Calculated properties

| Compound | Symmetry | Case | Theory | Remark | Result |
|---|---|---|---|---|---|
| reaction Al(CH3)3* → Al(CH3)2* + CH3* on Al/Ni-terminated NiAl(110) precovered with 1.2 dmap per nm² | - | 1.64 nm² cell, dmap: 1-dimethylamino-2-propoxide | harmonic transition-state theory on RPBE//rev-vdW-DF2 | the layer rearranges into a lower form than its reference; counts from the reactant's rearranged layer; the top may be too high, as its layer is in a higher form than the reactant's; the search may have missed a lower arrangement of the layer; may be too fast, as any rise to the separated fragments isn't counted | log10(k_f/s⁻¹) at 200 °C 5.2; log10(k_f/s⁻¹) at 300 °C 6.6; log10(k_f/s⁻¹) at 400 °C 7.5 |
| niobium trialuminide | I4/mmm | N interstitial (N_i), P_N2 = 1 bar, solid solution only, compounds not considered | RPBE on rescaled r2SCAN geometries | not checked against measurements | base-10 logarithm of the solid solubility of nitrogen at 100 °C in atoms per matrix atom -19.7; base-10 logarithm of the solid solubility of nitrogen at 400 °C in atoms per matrix atom -13.0; base-10 logarithm of the solid solubility of nitrogen at 800 °C in atoms per matrix atom -9.9 |
| (CH3)2NNH2* → N(CH3)2* + NH2* over Ru(0001) precovered with 4-isopropyltoluene at 0.6 nm⁻² | - | 1.59 nm² cell, cymene: p-cymene | r2SCAN+rVV10//rev-vdW-DF2 | the same calculation in rev-vdW-DF2 missed its lab check on clean surfaces' barriers; the clean surface's cell may differ in width | ΔE_TS relative to the clean surface (gas-phase reference for both) 0.33 eV |
| wet-etch acid hydrolysis of the Si-O bond of Si(CH2OH)(OH)2-OSiH3 by H3O⁺ in water (cluster model of a low-κ film or silane monolayer) | - | plus 3 explicit H2O, etchant conc. 1 M, proceeding associatively | PBE0-D3(BJ)/SMD//B3LYP-D4 | this method missed its lab check; probably too high, as the hydronium must stay beside the bond | Gibbs energy of activation at 25 °C taken as the largest increase from the reactants or any preceding minimum 81.2 kJ mol⁻¹; per-bond log10 TST rate (rate in s⁻¹) for 1 M etchant at T = 25 °C -1.4 |
| polar orthorhombic (Pca21) Hf0.5Zr0.5O2 with uncompensated vacancies on 3.12% of the O sites | - | (111) film at +2% biaxial strain, one quasi-random Hf16Zr16O62 cell, uniform polarization reversal with the polar and spacer layers swapping roles | r2SCAN+rVV10 | not checked against measurements | total energy change on polarization reversal with the dopant configuration frozen 13.2 meV per formula unit; c-axis spontaneous polarization, half the polarization change on switching 49.5 μC/cm²; out-of-plane spontaneous polarization 28.3 μC/cm² |
| amorphous Ga2O3 (a-Ga2O3) | - | O atom (bonded to 3 Ga; 2.78 Å from the defect) at an O vacancy holding two H (charge +2; as one H on metal and a hydroxyl; the missing O was bonded to 3 Ga; nearest metals Ga at 1.9 Å, Ga at 2.3 Å, Ga at 2.5 Å, Ga at 2.7 Å and Ga at 2.9 Å) | DFT-r2SCAN | not checked against measurements; a learned potential made the glass; without the cell's charged background, about 0.2 eV higher per unit of positive charge; with the core hole its sign may differ | O 1s BE shift (initial state only) vs. mean O BE of the defect-free film -0.54 eV; initial-state oxygen 1s core-electron binding energy minus that of the same atom without the defect -0.12 eV |
| F migration along the Σ9 (221)[1-10] symmetrical tilt grain boundary in fcc Ir | - | - | RPBE | the same calculation in r2SCAN missed its lab check | relative stability of substitutional F (energy above the lowest-energy F state there) 0.00 eV; energy of the F–vacancy complex on Ir sites above the most stable F configuration there 0.92 eV; relative stability of the F interstitial (energy above the lowest-energy F state there) 1.23 eV |
| hydroxylated m-ZrO2(-111) at a bridging OH coverage of 4.5 nm⁻² | - | C atom (bonded to 4 C) of intact adsorbed dicobalt hexacarbonyl tert-butylacetylene, θ = 0.75 nm⁻² | r2SCAN ΔSCF on r2SCAN+rVV10 geometries | not checked against measurements; at best metastable, as a reacted form is lower | initial-state part of the C 1s shift (relative to C bonded to 4 C in gaseous CCTBA) 0.12 eV |
| amorphous mixed oxide of indium, gallium and zinc in the atomic proportions 1:2:1 | - | Zn atom (bonded to 3 O and 1 H; to 4 O without the defect; 1.77 Å from the defect) at interstitial H (charge -1; as H on metal; nearest metals Zn at 1.6 Å, Zn at 1.8 Å, Zn at 2.9 Å, In at 3.3 Å and Ga at 3.5 Å) | HSE06 on r2SCAN geometries | such values missed their lab check; a learned potential made the glass; usually not the lowest form at this charge; includes a lasting rearrangement of the glass | ⁶⁷Zn NQCC (C_Q) 20.1 MHz |
| gaseous VH(OEt)3 | - | name: triethoxohydridovanadium | ωB97X-D3(BJ) | - | zero-point vibrational energy (ZPVE) 5.976 eV |
| O vacancy near the interface of monoclinic HfO2 with its (001) face on amorphous SiO2 | - | 6.0 Å into the amorphous SiO2 from interface 1, total charge 0, reaction: Si-Si + HF → Si-F + H-Si | r2SCAN + transition-state theory with a kT/h prefactor | one path at one site in one model; not checked against measurements | base-10 logarithm of the zero-point-corrected forward rate in s⁻¹ at 125 °C -7.2; base-10 logarithm of the zero-point-corrected forward rate in s⁻¹ at 400 °C 1.2; common logarithm of the zero-point-corrected back-reaction rate in s⁻¹ at 125 °C -22.0; common logarithm of the zero-point-corrected back-reaction rate in s⁻¹ at 400 °C -7.5 |
| excess Ru atom in non-crystalline Y2O3 | - | charge q = +2, average of all cells | DFT-r2SCAN | a learned potential made the glass | Bader charge of ruthenium (Ru) at the saddle point of the diffusion hop 0.90 e; net spin moment at the transition state of migration 2 Bohr magnetons; distance from Ru to its nearest atom at the transition state of migration 1.94 Å; glass strain energy at the top of the migration barrier 2.66 eV |
| antiparallel bilayer of CdI2-type PbCl2 in AbC CbA stacking | - | stacking listed bottom to top, anions in uppercase | HSE06-D3(BJ) on r2SCAN+rVV10 geometries | not checked against measurements; sensitive to the layer spacing, which this method didn't relax | total energy relative to the AbC AcB stacking 119.01 meV per unit cell |
| two-step (AB) thermal ALD of Ni on single-crystal Ni(111), A = Ni(CH2CHCH2)2, B = (CH3)2NNH2 | - | doses: 10 Pa for 2 s then 100 Pa for 10 s, with 5 s purges | a mean-field microkinetic model on rev-vdW-DF2 (worse than guessing on published processes) | this model missed its lab check; the model has no sink for the precursor's carbon, so any that stays limits growth; no growth of Ni, with solid C favoured; that may be false, as this functional puts deposition too far uphill | net Ni GPC at 100 °C 0.00 atoms/nm²; net Ni GPC at 200 °C 0.088 atoms/nm² |
| WF6/TiO2-terminated tetragonal SrTiO3(001) (clean) | - | adsorbed as the whole molecule, 0.83 per square nanometre | r2SCAN+rVV10 | the real surface's reconstruction is left out; at best metastable, as a reacted form is lower in r2SCAN+rVV10 | shortest F-Ti bond length between adsorbate and surface 1.97 Å; shortest W-O bond length between adsorbate and surface 1.85 Å; largest W-F bond length change, adsorbed minus free molecule 0.262 Å |
| thermal ALD of HfN on Hf/N-terminated HfN(100) from Hf(N(CH3)2)4, then NH3 | - | doses: 10 Pa for 2 s then 100 Pa for 10 s, with 5 s purges | a mean-field microkinetic model on rev-vdW-DF2 (worse than guessing on published processes) | this model missed its lab check; the model lacks some of a nitride's states, so a lack of growth may be false; growth from the precursor alone may be false; the model has no sink for the precursor's carbon, so any that stays limits growth; saturation is unsure, as dense layers rebuild the surface; no growth of HfN; that may be false, as this functional puts deposition too far uphill | net Hf GPC at 100 °C 0.00 atoms/nm²; net N GPC at 100 °C 0.00 atoms/nm² |
| MoO2Br2* → MoO2Br* + Br* on Si-terminated Mo3Si(110) with 7.4 Br nm⁻² preadsorbed | - | surface cell area 1.35 nm² | optB88-vdW//rev-vdW-DF2 | the same calculation in rev-vdW-DF2 missed its lab check on clean surfaces' barriers; only an estimate, as no saddle converged | activation energy from the adsorbed reactant 1.68 eV; E_TS relative to the gas-phase reactant 1.18 eV |
| α-quartz silica | P3221 | B at the Si position paired with Mg at the Si position (B_Si–Mg_Si), most favourable atomic arrangement for each defect charge | DFT-r2SCAN | the supercell may bias an open shell's anisotropy; not checked against measurements | strain derivative of the defect formation energy, dE_f/dε, for biaxial tension in the (001) plane, q = -2, E_F at the VBM -36 meV/%; lowest slope of formation energy vs. tensile strain among defect orientations, uniaxial stress along [100], charge -2, Fermi level at the valence band maximum -44 meV/%; maximum strain derivative of the defect formation energy over orientations, uniaxial tension along [100], charge state -2, Fermi level at the VBM 28 meV/% |
| amorphous mixed oxide of indium, gallium and zinc in the atomic proportions 10:1:1 | - | In atom (bonded to 6 O at 2.06 to 2.61 Å), pristine, quenched model 5 | r2SCAN with semicore states | such values missed their lab check, which had only other elements; a learned potential made the glass | C_Q (e²qQ/h) of ¹¹⁵In 272 MHz |
| O vacancy in the near-interface region of amorphous SiO2 on a single MoS2 layer | - | 3.5 Å deep in the a-SiO2 layer measured from interface 2, bonded to 2 Si | HISS | one site in one model; a metastable level in HSE06; includes a wider rearrangement of the stack; not converged with the cell's size; the same calculation in HSE06 missed its lab check | defect level (+2/+1) above the valence band edge of monolayer MoS2 0.81 eV |
| amorphous indium gallium oxide with an atomic In:Ga ratio of 3:1 | - | O atom (bonded to 1 In and 2 Ga; 2.64 Å from the defect) at an O vacancy (charge +2; the missing O was bonded to 3 In and 1 Ga; nearest metals In at 2.0 Å, In at 2.0 Å, Ga at 2.2 Å, In at 2.6 Å and Ga at 3.7 Å) | DFT-r2SCAN | such values missed their lab check; a learned potential made the glass | nuclear quadrupole coupling constant C_Q of ¹⁷O 5.07 MHz; electric field gradient asymmetry parameter 0.74 |
| reaction NiCp2* → Ni(Cp)* + (Cp)* on Ni/Si-terminated NiSi(111) precovered with 3.9 I per nm² | - | surface cell area 1.54 nm² | harmonic transition-state theory on optB88-vdW//rev-vdW-DF2 | the same calculation in rev-vdW-DF2 missed its lab check on clean surfaces' barriers; the layer rearranges into a higher form than its reference, and a lower one may exist; DFT didn't follow the whole path; may be too fast, as any rise to the separated fragments isn't counted | log10(k_f/s⁻¹) at 200 °C 0.6; log10(k_f/s⁻¹) at 300 °C 2.8; log10(k_f/s⁻¹) at 400 °C 4.3 |
| a 5-atom Mn cluster on monolayer 1T-HfS2 | - | lowest flat-lying form | r2SCAN+rVV10 | the flat form isn't level | closest Mn···Mn contact within the cluster 2.55 Å; nearest-neighbor distance to a surface S atom 2.27 Å; net Bader charge of the cluster 2.62 e; net spin magnetization of the cluster by Hirshfeld partitioning 4.5 Bohr magnetons; cluster/support interaction energy with the isolated cluster kept at its adsorbed geometry (positive for attraction) 6.30 eV |
| threefold-coordinated Ga atom with one dangling bond and three N neighbours, near the interface between SiO2 and the polar faces of GaN | - | 0.7 Å into the GaN from interface 1, the Ga face, (0001), of GaN against SiO2, total charge 0, reaction: among the atoms of Ga-H + H2O, a step that breaks Ga-H and O-H and forms Ga-O, Ga-H and H-H | r2SCAN + transition-state theory with a kT/h prefactor | one path at one site in one model; a more direct path may be much lower; not checked against measurements | base-10 logarithm of the zero-point-corrected forward rate in s⁻¹ at 125 °C 1.5; base-10 logarithm of the zero-point-corrected forward rate in s⁻¹ at 400 °C 6.4 |
| a 3-atom Zn cluster on monolayer MoSe2 | - | lowest flat-lying form | r2SCAN+rVV10 | - | closest Zn···Zn contact within the cluster 2.63 Å; nearest-neighbor distance to a surface Se atom 3.01 Å; net Bader charge of the cluster 0.29 e; net spin magnetization of the cluster by Hirshfeld partitioning 0.0 Bohr magnetons; cluster/support interaction energy with the isolated cluster kept at its adsorbed geometry (positive for attraction) 0.95 eV |
| one Zr_Si substitutional defect in the outermost atomic plane of the MnP-structured RhSi(011) surface with Si termination | - | lattice constants ordered b < a < c | rev-vdW-DF2 | this method missed its lab check on pure metals; reference state: a whole plane shifted sideways, so it may depend on the slab's size | E_seg (vs. equivalent site 4.2 Å deep, negative when this site is preferred) -0.95 eV |
| reaction HF* → F* + H* on Ru/Si-terminated CsCl-type RuSi(110) precovered with 14.4 F per nm² | - | surface cell area 0.97 nm² | rev-vdW-DF2 | the layer has a lower arrangement that the search missed; the surface itself rearranges; counts from the reactant's rearranged layer; the search may have missed a lower arrangement of the layer; may include a further rebuilding of the surface; the layer is metastable | stretched F-H bond length in the TS geometry (bond breaking) 1.40 Å; absolute value of the transition-state imaginary frequency, frozen slab 794 1/cm; net Bader charge on the adsorbate in the activated complex -0.42 e; zero-point vibrational energy correction to the forward reaction barrier -0.17 eV |
| second transition state in the aqueous cleavage of the Si-Si bond of SiH(OH)2-SiH3 (a cluster model of silicon) by OH⁻ with N(CH3)4⁺ | - | 3 further explicit waters, etchant at 1 mol/L, its parts already together, associative path; at this point: Si-Si breaks | ωB97M-V/SMD//B3LYP-D4 | - | WBI of the Si–Si bond to the leaving group 0.40; IAO atomic charge at the Si centre 1.52 e; IAO atomic charge on the departing Si atom -0.18 e |
| InAs | F-43m | in compression along [100], other stresses relaxed | DFT-r2SCAN | - | frequency of the softest non-translational phonon mode in a small supercell under 20% compressive strain (negative values denote imaginary modes) 0.82 THz |
| amorphous In-Ga-Zn oxide (In:Ga:Zn = 5:1:6) | - | O atom (bonded to 3 In and 1 Ga; to 3 In without the defect; 2.64 Å from the defect) at an O vacancy holding one H (charge -1; as H on metal; the missing O was bonded to 3 In and 1 Ga; nearest metals In at 2.2 Å, In at 2.6 Å, Ga at 2.7 Å, In at 2.8 Å and In at 3.3 Å) | DFT-r2SCAN | such values missed their lab check; a learned potential made the glass; it may ionize in a larger cell; metals trap two of the electrons, and in HSE06 such forms are almost never as stable as charge +1 | nuclear quadrupole coupling constant C_Q of ¹⁷O 2.54 MHz; electric field gradient asymmetry parameter 0.33 |
| B diffusion along the coincidence interface of Rh(111) with Si-terminated 3C-SiC(111) | - | matched at 4:3 surface cells, rotated by 30°, SiC strained by 0.7% and 0.7% | DFT-PBEsol | the same calculation in r2SCAN missed its lab check; an idealized interface | relative stability of substitutional B (energy above the lowest-energy B state there) 1.19 eV; relative stability of the B interstitial (energy above the lowest-energy B state there) 0.00 eV |
| amorphous gallium zinc oxide with an atomic Ga:Zn ratio of 5:1 | - | O atom (bonded to 2 Ga and 1 Zn; 3.61 Å from the defect) at interstitial H (charge -1; as a hydroxyl; nearest metals Ga at 2.4 Å, Ga at 2.5 Å, Ga at 2.9 Å, Ga at 3.0 Å and Ga at 3.2 Å) | HSE06 on r2SCAN geometries | such values missed their lab check; a learned potential made the glass; metals trap two of the electrons; includes a lasting rearrangement of the glass | nuclear quadrupole coupling constant C_Q of ¹⁷O 4.78 MHz |